DFT results

PtPdSi2 (Pmc21) by PBE -> formation energy -0.60 eV per atom
Bi2Te2Se, sheet, two layers, parallel, Te over Bi by PBE+D3(BJ) -> calculated band gap 0.61 eV